- HoCuO2 (space group No. 166): r2SCAN mass density 7.20 g/cm³, ΔE vs. competing phases 25 meV/atom
- SrY2Al2Ge2Te3 (space group No. 160): r2SCAN mass density 4.82 g/cm³, ΔE vs. competing phases 87 meV/atom, E_coh 4.23 eV atom⁻¹, Fermi-level density of states 0.05 per eV per atom
- Bi3Mn3O11 (space group Pn-3): r2SCAN mass density 8.54 g/cm³, ΔE vs. competing phases -31 meV/atom, E_coh 4.50 eV atom⁻¹
- Hf4Zr5 (space group No. 194): PBEsol mass density 9.77 g/cm³, ΔE vs. competing phases 30 meV/atom, Fermi-level density of states 0.88 per eV per atom
- Li4Ag5CuCd4In10S24 (space group No. 81): r2SCAN+rVV10 mass density 4.41 g/cm³, E_coh 3.52 eV atom⁻¹
- Zn3Ti2GeN6 (space group No. 8): r2SCAN mass density 5.25 g/cm³, ΔE vs. competing phases 41 meV/atom, E_coh 4.65 eV atom⁻¹
- Ti7N8 (space group R3m): r2SCAN mass density 4.98 g/cm³, ΔE vs. competing phases 37 meV/atom, E_coh 6.56 eV atom⁻¹, Fermi-level density of states 0.33 per eV per atom
- Ni3In4 (space group C2/m): r2SCAN mass density 8.43 g/cm³, ΔE vs. competing phases 89 meV/atom, E_coh 3.50 eV atom⁻¹, Fermi-level density of states 0.48 per eV per atom
- NaInSn3Se2S6 (space group No. 164): r2SCAN+rVV10 mass density 4.41 g/cm³, ΔE vs. competing phases 19 meV/atom, E_coh 3.60 eV atom⁻¹
- CsSc3O5 (space group No. 155): r2SCAN mass density 4.51 g/cm³, ΔE vs. competing phases 92 meV/atom, E_coh 6.35 eV atom⁻¹
- Th4N5 (space group No. 166): r2SCAN mass density 10.74 g/cm³, ΔE vs. competing phases 44 meV/atom, E_coh 7.07 eV atom⁻¹, Fermi-level density of states 0.23 per eV per atom
- NbReO6 (space group P21/m): r2SCAN+rVV10 mass density 5.90 g/cm³, ΔE vs. competing phases 10 meV/atom, E_coh 6.19 eV atom⁻¹
- CdGe3Se4 (space group No. 160): r2SCAN+rVV10 mass density 5.87 g/cm³, ΔE vs. competing phases 52 meV/atom, E_coh 3.35 eV atom⁻¹, Fermi-level density of states 0.05 per eV per atom
- Sr2Hf3N5 (space group No. 166): r2SCAN mass density 9.50 g/cm³, ΔE vs. competing phases 5 meV/atom, E_coh 6.34 eV atom⁻¹, Fermi-level density of states 0.15 per eV per atom
- Hf4Zr15N20 (space group No. 164): r2SCAN mass density 8.24 g/cm³, ΔE vs. competing phases 131 meV/atom, E_coh 7.11 eV atom⁻¹, Fermi-level density of states 0.26 per eV per atom
- Ca4Bi6O13 (space group No. 38): r2SCAN mass density 7.19 g/cm³, ΔE vs. competing phases 4 meV/atom, E_coh 4.55 eV atom⁻¹